Computed values

Compound, Symmetry, Case, Method, Remark, Result
tetragonal SrPdAl3, I4mm, "(100) surface, 6.5 Å thick", r2SCAN+rVV10, -, calculated band gap 0.00 eV
monoclinic Al2Ge2O7, P21/m, "neutral O vacancy (V_O) (site 5 of 5), 44-atom supercell, referenced to the pure elements", hybrid DFT (HSE06), -, formation energy 3.99 eV
tetragonal CaNi2Cu4, I4/mmm, -, HISS, -, density of states within about 0.2 eV of the Fermi level 0.283 states/eV per atom
trigonal TaNb3W2C3, P3m1, "neutral Nb vacancy (V_Nb) (site 3 of 3), calculated in a cell of 36 atoms", HSEsol, -, density of states within about 0.4 eV of the Fermi level 0.359 states/eV per atom
chalcopyrite copper gallium ditelluride, I-42d, "Pb at the Ga position (Pb_Ga), sublattice concentration 1/8", SOGGA11, -, substitution energy 1.02 eV
hexagonal BaPtZn, P63/mmc, "(11-20) surface, 4.4 Å thick", r2SCAN+SOC, doubtful, work function 2.52 eV
monoclinic CsZnInP2, C2/m, "(010) surface, 4.2 Å thick", DFT (r2SCAN), -, surface energy 0.42 J/m2
tetragonal Ti8Si, I4/mmm, -, PET-OMat-S (machine-learned potential), -, formation energy -0.17 eV/atom
monoclinic Sn2SiTe2SeS, Cm, -, DFT (PBEsol), doubtful: the gap is so narrow that the bands may be crossed or inverted, calculated band gap 0.04 eV
Ru2Si, C2/m, "(001) surface, 10.8 Å film", HSE12s, doubtful: it includes the strain energy of another functional's geometry, surface energy 2.45 J/m2
iron(III) vanadate-IV, -, "(001) surface, 7.1 Å thick", DFT (r2SCAN), not the ground state, electron affinity 5.73 eV
tetragonal In2AlPAs2, I-4m2, "neutral In vacancy (V_In), 30-atom supercell, referenced to the pure elements", DFT (r2SCAN), -, formation energy 4.44 eV
tetragonal Mg3Ag12Al, P4/mmm, "neutral Ag vacancy (V_Ag) (site 4 of 5), calculated in a cell of 32 atoms", DFT (r2SCAN), -, mean outward shift of the defect site's first shell of neighbours -0.039 Å; largest shift of a host atom 0.111 Å
GdHg, -, "slab model of the (110) surface, about 13 Å thick, with lutetium in place of the outermost gadolinium", DFT (r2SCAN), -, work function 3.81 eV
orthorhombic CdHg2Se2Te, Cmc21, "(110) surface, 19.8 Å thick", hybrid DFT (HSE06), doubtful: it includes the strain energy of another functional's geometry, surface energy 0.16 J/m2
orthorhombic LiH3Si2O6, Fdd2, -, MACE-MPA-0 (machine-learned potential), -, elastic Debye temperature 524.5 K